First-principles data

We ran r2SCAN on the O-O pair (OAs–OAs) in gallium monoarsenide (GaAs) (charge +2, C2v symmetry, atom: one of the defect's two O, with 3 Ga as neighbours) and found that its single-atom (Einstein) wavenumber (stiffest axis, with all other atoms held) is 409 cm-1, its single-atom (Einstein) wavenumber (middle axis, with all other atoms held) is 381 cm-1 and its single-atom (Einstein) wavenumber (softest axis, with all other atoms held) is 266 cm-1.